First-principles data

amorphous SiO2 with 4.1 OH/nm², band of the bend of OH bonded to Si (mixed with the motion of the slab's own bonds; the lower in wavenumber of 2 such; one mode per cell) at the reacting site before the step O-H* + SiCl4 → O-SiCl3* + HCl, supercell cross-section 1.5 nm² / DFT-PBEsol (remark: such values missed their lab check in r2SCAN+rVV10; one small patch, and a learned potential made the glass; less sure, as it couples to atoms that were held) / harmonic vibrational frequency 812 cm^-1